In3Al4P7 (R3m), +3.6% uniaxial strain along [1-100] by GFN1-xTB (tight binding) => E_strain 7.617 meV per atom, tension-positive uniaxial stress 2.949 GPa
Ru3Zr2Hf (P4/mmm) by MS1 => volume 17.1 Å³/atom
Cu2PbGe3As6 (P1) by HSE => E_f -0.04 eV/atom
YLaSi2 (Pmc21) by WC => calculated band gap E_g 0.00 eV
Hf2N2S (P63/mmc) by GGA-PBEsol => effective mass of electrons 0.44 m₀
Li3TaO4 (lithium orthotantalate) (C2/m), +2% (001) biaxial strain by GGA-PBEsol => average high-frequency dielectric constant 3.978, directionally averaged long-wavelength refractive index 1.994
In2Ga4N2Sb3As (P1) by vdW-DF3-opt2 (remark: doubtful: it includes the strain energy of another functional's geometry) => E_f -0.08 eV/atom
PbZrO3 (lead zirconium oxide) (Imma) by HISS => calculated smallest valence-to-conduction band gap at the same k-point 3.809 eV